DFT results

## W16Nb4Ta14CsS4 (P4/mmm)
r2SCAN meta-GGA results
mean surface energy of the equilibrium shape: 0.64 J/m²
share of the equilibrium shape on its main form of face: 82 %
flatness of the equilibrium shape: 8.75
elongation of the equilibrium shape: 1
sphericity of the equilibrium shape: 0.47

## hexagonal close-packed Rh
r2SCAN meta-GGA results
mean surface energy of the equilibrium shape: 2.35 J/m²
share of the equilibrium shape on its main form of face: 32 %
flatness of the equilibrium shape: 1
elongation of the equilibrium shape: 1.01
sphericity of the equilibrium shape: 0.96
formation energy of a 5 nm particle: 0.299 eV per atom

## CsTlCaSi4O10 (P-1)
DFT (PBEsol) results
mean surface energy of the equilibrium shape: 0.63 J/m²
share of the equilibrium shape on its main form of face: 33 %
flatness of the equilibrium shape: 1.35
elongation of the equilibrium shape: 1.54
formation energy of a 5 nm particle: -2.582 eV per atom

## Th-W compound ThW$_2$ (Fd-3m)
r2SCAN meta-GGA results
mean surface energy of the equilibrium shape: 2.20 J/m²
flatness of the equilibrium shape: 1
elongation of the equilibrium shape: 1
sphericity of the equilibrium shape: 0.98
formation energy of a 5 nm particle: 0.586 eV per atom

## La$_{10}$Ru$_7$Rh$_3$Si$_{10}$ (lanthanum ruthenium rhodium silicide) (P-4m2)
r2SCAN meta-GGA results
mean surface energy of the equilibrium shape: 0.81 J/m²
share of the equilibrium shape on its main form of face: 60 %
flatness of the equilibrium shape: 2.96
elongation of the equilibrium shape: 1
sphericity of the equilibrium shape: 0.74
formation energy of a 5 nm particle: -0.728 eV per atom

## LiYMgTe3 (P6322)
r2SCAN+rVV10 results
mean surface energy of the equilibrium shape: 0.61 J/m²
share of the equilibrium shape on its main form of face: 50 %
flatness of the equilibrium shape: 1
elongation of the equilibrium shape: 1.08
sphericity of the equilibrium shape: 0.96
formation energy of a 5 nm particle: -1.195 eV per atom

## AlV$_2$O$_4$ (aluminum vanadium oxide) (R-3m)
r2SCAN meta-GGA results
mean surface energy of the equilibrium shape: 1.97 J/m²
flatness of the equilibrium shape: 1.01
elongation of the equilibrium shape: 1
sphericity of the equilibrium shape: 0.96
formation energy of a 5 nm particle: -2.678 eV per atom

## Ba$_4$Nd$_4$Cd$_4$HF (I-4), face: (0 0 1)
r2SCAN+rVV10 results
remark: with most of the surface rearranged
mean surface energy of the equilibrium shape: 0.60 J/m²
share of the equilibrium shape on its main form of face: 37 %
flatness of the equilibrium shape: 1.56
elongation of the equilibrium shape: 1
sphericity of the equilibrium shape: 0.90
formation energy of a 5 nm particle: -0.538 eV per atom